Simulation summary

DFT (PBEsol) run on ordered K₀.₅Li₀.₅Ta₀.₅Nb₀.₅O₃ in C2, No. 5 (remark: doubtful) finished: conduction-band effective mass = 3.02 m₀
DFT-LDA run on SnMoS4 in P-6m2, neutral S vacancy (next to 3 Mo), under +2.4% of biaxial strain in the (0001) plane, 24-atom cell, from the pure elements (remark: doubtful) finished: energy of formation = 3.48 eV